DFT-PBEsol predicts that Cd2AsI [P-6m2, hexagonal] (at p = 0.5 GPa) has a density of states within about 0.2 eV of the Fermi level of 0.248 states/eV per atom and a mean Fermi velocity of 5.253 10⁵ m/s.
TPSS gives Ti2HfCN2 [P3m1, trigonal] a density of states within about 0.2 eV of the Fermi level of 0.360 states/eV per atom.
DFT-PBE gives MnFe2 [P-3m1, trigonal] (under biaxial strain of +0.75% in the (0001) plane) a density of states within about 0.2 eV of the Fermi level of 1.223 states/eV per atom, a mean Fermi velocity of 2.767 10⁵ m/s, a spin polarisation near the Fermi level of 51.83 %, a largest spin moment on one atom of 2.109 μB, an energy relative to the unstrained cell of 1.631 meV/atom and a mean in-plane stress, positive in tension of 3.295 GPa.
GFN1-xTB (tight binding) gives silicon carbide [P-6m2, hexagonal] a density of states within about 0.2 eV of the Fermi level of 0.405 states/eV per atom, a mean Fermi velocity of 5.685 10⁵ m/s and an energy relative to the P3m1 structure of 1355 meV/atom.
DFT (r2SCAN) gives WV3Si2Ge2 [Pm, monoclinic] (sheared by +3% between the [010] and [100] axes) a density of states within about 0.2 eV of the Fermi level of 0.577 states/eV per atom, an energy relative to the unstrained cell of 0.309 meV/atom and a shear stress of 0.192 GPa.
DFT-PBEsol gives NiLi [Pm-3m, cubic] a density of states within about 0.2 eV of the Fermi level of 0.817 states/eV per atom and a mean Fermi velocity of 3.577 10⁵ m/s.
RPBE gives Li2AgPd [Fm-3m, cubic] a density of states within about 0.2 eV of the Fermi level of 0.253 states/eV per atom, a shear modulus (Hill average) of 16.42 GPa, a Young's modulus (Hill average) of 44.78 GPa, an elastic constant C11 of 59.27 GPa, an elastic constant C12 of 52.34 GPa and an elastic constant C44 of 39.66 GPa.
DFT (LDA) gives As3Se2S [P-3m1, trigonal] (at p = 20 GPa) a density of states within about 0.2 eV of the Fermi level of 0.419 states/eV per atom.
RPBE predicts that A15 Zr3Au [Pm-3n] (+2% biaxial strain in the (110) plane) has a density of states within about 0.2 eV of the Fermi level of 1.099 states/eV per atom.
DFT-PBE gives Pd2GeSi [P2_1/m, monoclinic] (fixed Ni2GeSi cell) a density of states within about 0.2 eV of the Fermi level of 0.216 states/eV per atom.
rev-vdW-DF2 predicts that Ga4N3Sb [P3m1, trigonal] (at p = 0.5 GPa) has a density of states within about 0.2 eV of the Fermi level of 0.137 states/eV per atom.
DFT (r2SCAN) gives hcp Ag [P63/mmc] a density of states within about 0.2 eV of the Fermi level of 0.265 states/eV per atom and a mean Fermi velocity of 13.79 10⁵ m/s.
DFT-PBEsol gives cubic niobium carbide a density of states within about 0.2 eV of the Fermi level of 0.360 states/eV per atom, a mean Fermi velocity of 8.202 10⁵ m/s, a shear modulus (Hill average) of 222.4 GPa, a Young's modulus (Hill average) of 542.2 GPa, an elastic constant C11 of 721.8 GPa and an elastic constant C12 of 121.9 GPa. When it is measured, the shear modulus is 188 GPa (B1, 300 K), the Young's modulus is 580 GPa, the C11 is 620 GPa (rock salt, single crystal) and the C12 is 200 GPa (rock salt, single crystal).
DFT-PBEsol predicts that TaVN2 [P-6m2] (at 12 GPa) has a density of states within about 0.2 eV of the Fermi level of 0.094 states/eV per atom.
DFT (r2SCAN) gives SnGe [Imm2, orthorhombic] (under biaxial strain of +1% in the (010) plane) (remark: doubtful) a density of states within about 0.2 eV of the Fermi level of 0.077 states/eV per atom.
DFT (LDA) gives cubic perovskite strontium manganite (fixed SrVO3 cell) (remark: doubtful) a density of states within about 0.2 eV of the Fermi level of 0.385 states/eV per atom and a spin polarisation near the Fermi level of 87.54 %.